Computed values

Si₃N₄ on polar GaN surfaces, N atom (bonded to 2 Si at 1.72 Å and 1 Ga at 1.90 Å; 2.8 Å from the defect's centre; 1.2 Å into the amorphous Si3N4 from the interface at the Ga face (0001) of GaN) at an N dangling bond (backed by two Si and one Ga) (charge 0; spin moment 1 μB; 1.3 Å into the amorphous Si3N4 from the interface at the Ga face (0001) of GaN) in a stack; HSE06 ΔSCF (remark: atoms' shifts narrowly missed their lab check; one small model of the interface; the mean of any spin-split line; the carrier is trapped on other atoms nearby; includes this model's interface dipole); N 1s core-level shift relative to the mean binding energy inside defect-free GaN: -0.48 eV